Computed values

Q: What does optB88-vdW//rev-vdW-DF2 give for the reaction cyclo[CH(SiH2)CHCHCHCH]* → cyclo[CH(SiH)CHCHCHCH]* + H* on Co/Si-terminated CoSi(100) (remark: the same calculation in rev-vdW-DF2 missed its lab check; the top lies below the separated reactants or products)?
A: The ETS − EIS, with the adsorbed reactant as initial state is 0.22 eV.

Task: estimate the rev-vdW-DF2 result for the reaction Ru(C6H6)(tmm)* → Ru(CH2C(CH)CH2)(C6H6)* + H* on Ru(0001) precovered with 12.6 O per nm² (1.59 nm² cell, tmm: trimethylenemethane) (remark: this method missed its lab check on clean surfaces' barriers; the barrier may be too low, as DFT didn't follow the whole path).
Answer: activation barrier for the back reaction starting from separately adsorbed products 1.01 eV

Q: What does r2SCAN meta-GGA give for a Zn atom (bonded to 4 O; 3.32 Å from the defect) at interstitial H (charge -1; as a hydroxyl; nearest metals Zn at 2.6 Å, In at 2.7 Å, In at 2.7 Å, In at 2.7 Å and In at 2.9 Å) in amorphous InGaZnO4 quenched at 270 K/ps (remark: not checked against measurements; a learned potential made the glass; it may ionize in a larger cell; metals trap two of the electrons, and in HSE06 such forms are almost never as stable as charge +1; without the cell's charged background, about 0.2 eV higher per unit of positive charge; with the core hole its sign may differ)?
A: The Zn 1s BE shift (initial state only) vs. mean Zn BE of the defect-free film is -0.12 eV and the Zn 1s binding energy shift without final-state effects, relative to the same atom in the absence of the defect is -0.12 eV.

Task: estimate the LAK on r²SCAN geometries result for interstitial H (charge 0; as H on metal; nearest metals Zn at 1.6 Å, Ga at 2.6 Å, Zn at 3.2 Å, Ga at 3.4 Å and In at 3.4 Å) in a-InGaZnO (In:Ga:Zn = 1:2:1) (remark: not checked against measurements; a learned potential made the glass; the structure isn't a minimum in HSE06; this form is never the stable one in HSE06).
Answer: standard deviation of the full EPR spectrum due to In, Ga and H hyperfine splittings 13.8 mT, square root of the second central moment of the full EPR spectrum due to In, Ga and H hyperfine interactions without the nucleus contributing most 2.7 mT and spin PR (fraction of the ~170-atom supercell) 0.028

Task: estimate the transition-state theory on rev-vdW-DF2//r²SCAN+rVV10 result for MoF6 adsorbed on a full inhibitor layer of trimethoxy(propyl)silane (bound by Si(nPr)(OMe)3 → SiC5H13O2* + CH2O* + ½ H2; 2.0 per nm²) on W(110) (clean surface) (A = 1.48 nm² per cell) (remark: not checked against measurements; the adsorbed precursor is ionized, so this holds only at about one per cell; with estimated vibrations).
Answer: Arrhenius activation energy Ea,des for desorption of the intact molecule, T = 400 °C 1.76 eV, log10 of the rate coefficient for molecular desorption in s⁻¹ at 250 °C -1.6, log10 of the rate coefficient for molecular desorption in s⁻¹ at 400 °C 2.2 and log10 of the rate coefficient for molecular desorption in s⁻¹ at 550 °C 4.6

Q: What does DD-PBE0 give for self-trapped holes (a peroxide at charge +2) in amorphous In-Ga-Zn oxide (In:Ga:Zn = 2:1:1) (on atoms within a few Å of an O site at the top of the valence band, originally bonded to Zn at 1.98 Å, In at 2.15 Å, In at 2.17 Å, In at 2.32 Å, Fermi level at the conduction band minimum, against the perfect film) (remark: a learned potential made the glass; not checked against measurements, and a related check on crystals missed; one site in one model)?
A: The E^f (q = +2) is 2.96 eV.

Q: What does rev-vdW-DF2 give for an ordered monolayer of the alkene C8H8 (Si-H* + R-CH=CH2 → Si-CH2CH2R*, R = phenyl) on Si(111), with one H on each top Si atom (3.13 molecules per nm², 2 per cell) (remark: not checked against measurements)?
A: The grafting energy per molecule from the vapour onto the ungrafted surface (favourable when negative) is -1.57 eV and the SAM formation energy per area vs the unfunctionalized surface and gas-phase precursor (favorable when negative) is -4.9 eV/nm².

Q: What does HSE06 at r²SCAN's lattice give for the carbon–hydrogen complex (C_O–H_i) in β-Ga2O3 (#12) (charge +1, at a 3-fold site of O, C1 symmetry, local vibrational mode: the 2nd highest of 4, a bend or wag of H across its bond to O)?
A: The harmonic wavenumber for a supercell of 80 lattice sites with single-k-point sampling is 1387 cm^-1.

Q: What does GGA-PBEsol give for Zr7P4 (#12) (crystal structure from r²SCAN, cell edges b, c, a in order of increasing length)?
A: The ρ0λ from the directionally averaged conductivity in the constant-mean-free-path approximation is 28.6 ×10⁻¹⁶ Ω m².

Task: estimate the r²SCAN+rVV10 result for Si substituting for Hf in free-standing monolayer 1T-HfS2 (remark: such values missed their lab check).
Answer: (0/2+) level relative to the valence band maximum -0.21 eV, (0/2+) level's depth below the conduction band minimum 1.83 eV and vacuum-referenced (+2/0) charge transition level -6.91 eV

Q: What does RPBE give for O at the Σ11 (332)[1-10] symmetric tilt grain boundary in bcc Mo (one solute atom per 0.93 nm²) (remark: the same calculation in r2SCAN missed its lab check)?
A: The ΔE_seg for the lowest-energy segregation site, bulk Mo interstitial reference (negative = attractive) is -2.38 eV.

Q: What does r²SCAN-D4//ωB97X-D3(BJ) give for the gas-phase dissociative ionization e⁻ + MoCp(allyl)(CO)2 → MoCp(allyl)(CO) + CO⁺ + 2 e⁻ (remark: not checked against measurements; a ground state's spin is unsure)?
A: The Eth (thermochemical, 0 K) is 16.17 eV.

Task: estimate the r2SCAN meta-GGA result for a Ga atom (bonded to 5 O; 3.17 Å from the defect) at interstitial H (charge -1; as H on metal; nearest metals Ga at 1.6 Å, In at 1.9 Å, Ga at 2.7 Å, Zn at 3.1 Å and Ga at 3.2 Å) in a-InGaZnO (In:Ga:Zn = 2:2:1) (remark: not checked against measurements; a learned potential made the glass; usually not the lowest form at this charge; without the cell's charged background, about 0.2 eV higher per unit of positive charge; with the core hole its sign may differ).
Answer: Ga 1s BE shift (initial state only) vs. mean Ga BE of the defect-free film -0.26 eV and Ga 1s binding energy shift without final-state effects, relative to the same atom in the absence of the defect -0.23 eV

Q: What does HSE06//r²SCAN+rVV10 give for the reaction O(surface) + Br2(g) → 2 Br(surface) + 1/2 O2(g) on initially bare monoclinic HfO2(-111), after replacing 6.9 O per nm² by 2 Br each (1.31 nm² cell) (remark: not checked against measurements; a rebuilt layer, which a real surface needn't reach)?
A: The integral reaction energy at this coverage, averaged from zero coverage is 1.14 eV.

Q: What does optB88-vdW//rev-vdW-DF2 give for the reaction Al(N(CH3)2)2(acac)* → Al(N(CH3)2)(acac)* + N(CH3)2* on Al-terminated θ-CuAl2(001) (acac: acetylacetonate) (remark: this method puts whole depositions too far uphill)?
A: The energy change of the surface reaction, each species adsorbed on its own is -0.02 eV.

Q: What does harmonic transition-state theory on optB88-vdW//rev-vdW-DF2 give for the reaction Al(N(CH3)2)2(Me-amd)* → Al(N(CH3)2)2* + Me-amd* on Al/Ni-terminated NiAl(110) (Me-amd: N,N'-dimethylacetamidinate) (remark: the same calculation in rev-vdW-DF2 missed its lab check on barriers; the saddle is mainly another motion than the bond's breaking)?
A: The log10 of the rate constant of the forward reaction in s⁻¹ at 200 °C is 7.8, the log10 of the rate constant of the forward reaction in s⁻¹ at 300 °C is 8.9, the log10 of the rate constant of the forward reaction in s⁻¹ at 400 °C is 9.7, the log10 of the backward rate constant in site⁻¹ s⁻¹ at 300 °C and unit coverages is 7.6 and the log10 of the reactive sticking coefficient at 300 °C is 0.0.